1. CuW2N3 [P63/mmc], face: (0 0 1), rich: N: r²SCAN γ_(001) (most stable termination, N-rich limit) 2.07 J m⁻², work function of the most stable (001) termination in the N-rich limit 7.27 eV
2. hexagonal Mo3N6Ta [No. 193], face: (0 0 1), rich: N: r²SCAN γ_(001) (most stable termination, N-rich limit) 2.26 J m⁻², work function of the most stable (001) termination in the N-rich limit 3.51 eV